Simulation summary

Calculations on an F atom (in C2F3O2; bonded to C; one of 3 alike) of the adsorbed product of the step OH* + CF3COOH → O2CCF3* + H2O on hydroxylated m-ZrO2(-111) at a bridging OH coverage of 4.5 nm⁻² (adsorbate coverage of 0.75 per nm²) with r2SCAN+rVV10 (remark: the product may have lower forms) yield a bonded F–C distance of 1.34 Å and a vertical position with respect to the top non-H surface atom prior to adsorption of 3.0 Å. With r2SCAN+rVV10, we obtain for an F atom (bonded to C, and to Ti of the surface; one of 2 alike) of intact adsorbed hexafluorobutadiene on bare TiN(100) (coverage 0.86 per nm²) (remark: partly dissociated, with a bond stretched by over 18%; at best metastable, as a reacted form is lower) a bonded F–C distance of 1.56 Å, an interatomic distance of the F-Ti bond (adsorbate to substrate) of 2.19 Å and a vertical position with respect to the top non-H surface atom prior to adsorption of 2.0 Å. With r2SCAN+rVV10, we obtain for an F atom (bonded to C; one of 6 alike) of intact adsorbed hexafluoroacetylacetone (enol) on bare Rh(111) surface (adsorbate coverage of 1.01 per nm²) a bonded F–C distance of 1.34 Å and a vertical position with respect to the top non-H surface atom prior to adsorption of 2.9 Å. Calculations on an F atom (in C2F3O2; bonded to C, and to Al of the surface) of reacted CF3COOH (split into C2F3O2 (on Al) and H (on O)) on clean α-Al2O3(0001) (adsorbate coverage of 0.73 per nm²) with r2SCAN+rVV10 (remark: other products may be lower) yield a bonded F–C distance of 1.46 Å, an interatomic distance of the F-Al bond (adsorbate to substrate) of 2.00 Å and a vertical position with respect to the top non-H surface atom prior to adsorption of 2.2 Å. With r2SCAN+rVV10, we obtain for an F atom (bonded to C; one of 4 alike) of intact adsorbed C2F4 on bare Cu(111) surface (adsorbate coverage of 1.14 per nm²) a bonded F–C distance of 1.35 Å and a vertical position with respect to the top non-H surface atom prior to adsorption of 3.0 Å. Calculations on an F atom (in C4F3; bonded to C; one of 3 alike) of reacted hexafluorobutadiene (split into 3 × F (on W) and C4F3 (on W)) on bare W(110) surface (adsorbate coverage of 0.88 per nm²) with r2SCAN+rVV10 (remark: other products may be lower) yield a bonded F–C distance of 1.37 Å and a vertical position with respect to the top non-H surface atom prior to adsorption of 2.7 Å. With r2SCAN+rVV10, we obtain for an F atom (in C5HF6O2, which has no bond to the surface; bonded to C; one of 6 alike) of reacted hexafluoroacetylacetone (enol) (split into C5HF6O2 (with no bond to the surface) and H (on N)) on β-Si3N4(0001) with 6.0 NH2 and 6.0 NH per nm² (coverage 0.67 per nm²) (remark: other products may be lower) a bonded F–C distance of 1.34 Å and a vertical position with respect to the top non-H surface atom prior to adsorption of 3.4 Å. With r2SCAN+rVV10, we obtain for an F atom (bonded to C; one of 3 alike) of intact adsorbed CF3 on bare, unpassivated (110) NiAl (adsorbate coverage of 1.08 per nm²) (remark: at best metastable, as a reacted form is lower) a bonded F–C distance of 1.36 Å and a vertical position with respect to the top non-H surface atom prior to adsorption of 2.8 Å. Calculations on an F atom (bonded to C, and to Ir of the surface) of intact adsorbed hexafluorobutadiene on Ir(111), with a quarter layer of O in fcc hollows (2×2) (coverage 0.98 per nm²) with r2SCAN+rVV10 (remark: at best metastable, as a reacted form is lower; a bond of the surface opens) yield a bonded F–C distance of 1.47 Å, an interatomic distance of the F-Ir bond (adsorbate to substrate) of 2.33 Å and a vertical position with respect to the top non-H surface atom prior to adsorption of 1.0 Å. With r2SCAN+rVV10, we obtain for an F atom (bonded to C) of intact adsorbed CF2 on bare Ru(0001) surface (adsorbate coverage of 0.99 per nm²) a bonded F–C distance of 1.34 Å and a vertical position with respect to the top non-H surface atom prior to adsorption of 2.7 Å. With r2SCAN+rVV10, we obtain for an F atom (in CHF2; bonded to C; one of 2 alike) of reacted CF2 (turned into CHF2 (with H from the slab, on C)) on low-cristobalite SiO2 (101) facet carrying trimethylsilyloxy groups at 2.4/nm² and OH at 2.4/nm² (adsorbate coverage of 0.61 per nm²) (remark: one of several forms of this termination; other products may be lower) a bonded F–C distance of 1.37 Å and a vertical position with respect to the top non-H surface atom prior to adsorption of 0.2 Å. With r2SCAN+rVV10, we obtain for an F atom (in C2F3O2; bonded to C; one of 3 alike) of reacted CF3COOH (split into C2F3O2 (on Hf) and H (on O)) on HfO2 (amorphous, 6.7 surface OH per nm²) (adsorbate coverage of 0.84 per nm²) (remark: one small patch, and a learned potential made the glass; other products may be lower) a bonded F–C distance of 1.34 Å and a vertical position with respect to the top non-H surface atom prior to adsorption of 1.5 Å. With r2SCAN+rVV10, we obtain for an F atom (bonded to C; one of 8 alike) of gaseous octafluorocyclobutane (C4F8) (isolated, in vacuum) a bonded F–C distance of 1.34 Å. With r2SCAN+rVV10, we obtain for an F atom (in CHF2; bonded to C; one of 2 alike) of reacted CF2 (turned into CHF2 (with H from the slab, on Si)) on Si(100)-(2×1):H with H–Si–Si–H dimers (adsorbate coverage of 0.85 per nm²) (remark: other products may be lower) a bonded F–C distance of 1.38 Å and a vertical position with respect to the top non-H surface atom prior to adsorption of 2.4 Å. With HSE06 at r2SCAN's lattice, we obtain for interstitial F next to interstitial F in 4H-SiC in P63mc (4H polytype, charge 0, C1 symmetry) a F-C bond distance at the defect site of 1.532 Å and an average interatomic distance between the defect's F nearest to Si and its 2 neighbouring Si atoms of 1.846 Å.